Simulation summary

DFT (r2SCAN) run on Ni4ErP2 in P42/mnm finished: mean Er Bader volume = 13.5 Å3, mean Ni Bader volume = 11.1 Å3, mean P Bader volume = 15.0 Å3
r2SCAN+rVV10 run on C6H4N3Cl in P-1 finished: mean C Bader volume = 8.6 Å3, mean H Bader volume = 5.6 Å3, mean N Bader volume = 13.7 Å3, mean Cl Bader volume = 28.0 Å3
DFT (r2SCAN) run on Rh4PtGa in Cmmm finished: mean Rh Bader volume = 14.2 Å3, mean Pt Bader volume = 16.9 Å3, mean Ga Bader volume = 10.6 Å3
r2SCAN+rVV10 run on CsEuMgSe3 in Cmcm finished: mean Cs Bader volume = 39.3 Å3, mean Eu Bader volume = 18.9 Å3, mean Mg Bader volume = 6.5 Å3, mean Se Bader volume = 42.9 Å3
r2SCAN+U run on Cr6O11 in P-1 finished: mean Cr Bader volume = 7.1 Å3, mean O Bader volume = 11.0 Å3
DFT (r2SCAN) run on K2MgWO2(PO4)2 in P1 finished: mean K Bader volume = 20.4 Å3, mean Mg Bader volume = 4.7 Å3, mean W Bader volume = 8.9 Å3, mean P Bader volume = 2.8 Å3, mean O Bader volume = 16.0 Å3
DFT (r2SCAN) run on MoCr3Pd12 in P4/mmm finished: mean Mo Bader volume = 13.3 Å3, mean Cr Bader volume = 10.9 Å3, mean Pd Bader volume = 15.9 Å3
r2SCAN+U+rVV10 run on NiFr2O2 in I4/mmm finished: mean Fr Bader volume = 39.1 Å3, mean Ni Bader volume = 21.6 Å3, mean O Bader volume = 17.7 Å3
DFT (r2SCAN) run on Ta2S3 in P6322 finished: mean Ta Bader volume = 13.6 Å3, mean S Bader volume = 21.2 Å3
DFT (r2SCAN) run on Al2Rh2CoCrTi2 in P-4m2 finished: mean Ti Bader volume = 9.4 Å3, mean Cr Bader volume = 13.9 Å3, mean Co Bader volume = 15.2 Å3, mean Rh Bader volume = 23.5 Å3, mean Al Bader volume = 7.4 Å3
r2SCAN+rVV10 run on C24H18Cl2N2PdS2 in P-1 finished: mean N Bader volume = 12.2 Å3, mean H Bader volume = 6.4 Å3, mean Pd Bader volume = 22.6 Å3, mean C Bader volume = 10.6 Å3, mean S Bader volume = 21.1 Å3, mean Cl Bader volume = 30.8 Å3
DFT (r2SCAN) run on W4NbTa5 in P4/mmm finished: mean Ta Bader volume = 15.4 Å3, mean Nb Bader volume = 17.0 Å3, mean W Bader volume = 19.1 Å3
DFT (r2SCAN) run on ZnRuY4 in C2/c finished: mean Y Bader volume = 21.6 Å3, mean Ru Bader volume = 32.4 Å3, mean Zn Bader volume = 38.8 Å3
r2SCAN+U run on PuAg2BaCl8 in P-1 finished: mean Ag Bader volume = 22.2 Å3, mean Ba Bader volume = 29.0 Å3, mean Pu Bader volume = 18.1 Å3, mean Cl Bader volume = 32.8 Å3
r2SCAN+rVV10 run on IrSrCl6 in C2/c finished: mean Sr Bader volume = 18.3 Å3, mean Ir Bader volume = 14.0 Å3, mean Cl Bader volume = 27.0 Å3
r2SCAN+U run on SrMn3P3O12 in Imma finished: mean Sr Bader volume = 18.1 Å3, mean Mn Bader volume = 9.4 Å3, mean P Bader volume = 2.8 Å3, mean O Bader volume = 15.0 Å3
r2SCAN+rVV10 run on K2GeI2Cl2 in I4/mmm finished: mean K Bader volume = 22.8 Å3, mean Ge Bader volume = 16.2 Å3, mean I Bader volume = 56.7 Å3, mean Cl Bader volume = 29.9 Å3
DFT (r2SCAN) run on NiGdGe2 in Cmcm finished: mean Gd Bader volume = 17.7 Å3, mean Ni Bader volume = 14.2 Å3, mean Ge Bader volume = 19.7 Å3
DFT (r2SCAN) run on VPtSi in Pnma finished: mean V Bader volume = 10.7 Å3, mean Pt Bader volume = 21.1 Å3, mean Si Bader volume = 11.4 Å3
DFT (r2SCAN) run on WScBiO6 in P-31c finished: mean Bi Bader volume = 17.8 Å3, mean Sc Bader volume = 8.3 Å3, mean W Bader volume = 8.6 Å3, mean O Bader volume = 14.1 Å3
DFT (r2SCAN) run on MoW2Ta in Immm finished: mean Ta Bader volume = 14.4 Å3, mean W Bader volume = 17.3 Å3, mean Mo Bader volume = 15.9 Å3
DFT (r2SCAN) run on Rb2CsF3 in Immm finished: mean Cs Bader volume = 35.1 Å3, mean Rb Bader volume = 26.8 Å3, mean F Bader volume = 18.3 Å3
DFT (r2SCAN) run on Dy3Ga2 in I4/mcm finished: mean Dy Bader volume = 20.0 Å3, mean Ga Bader volume = 32.0 Å3
DFT (r2SCAN) run on PaLaBa2O6 in P21/c finished: mean Ba Bader volume = 24.6 Å3, mean La Bader volume = 18.5 Å3, mean Pa Bader volume = 15.6 Å3, mean O Bader volume = 15.9 Å3